{"compound": "bare p(2x2) Si(100) slab with buckled Si–Si dimers", "system": "band of the antisymmetric C-H stretch of CH3 bonded to N (the lower in wavenumber of 2 such; 2 modes per cell) at the reacting site after the step SiMe3(NMe2) → SiMe3* + NMe2*, A_cell = 1.2 nm²", "method": "r²SCAN+rVV10", "remark": "the product may have lower forms", "harmonic wavenumber of the band's lowest mode [cm-1]": 2997, "harmonic wavenumber of the band's highest mode [cm-1]": 3006}
{"compound": "(101) facet of SiO2 (α-cristobalite) terminated by NH2 at an areal density of 4.9 nm⁻²", "system": "band of the rock of NH2 bonded to Si (2 modes per cell) at the reacting site after the step N-H* + Hf(NEtMe)4 → N-Hf(NEtMe)3* + HNEtMe, A_cell = 1.6 nm²", "method": "r²SCAN+rVV10", "remark": "such values missed their lab check in r2SCAN+rVV10; one of several forms of this termination; the product may have lower forms", "harmonic wavenumber of the band's lowest mode [cm-1]": 890, "harmonic wavenumber of the band's highest mode [cm-1]": 898, "harmonic wavenumber (as seen by a field normal to the surface) [cm-1]": 890, "harmonic wavenumber (as seen by a field parallel to the surface) [cm-1]": 895}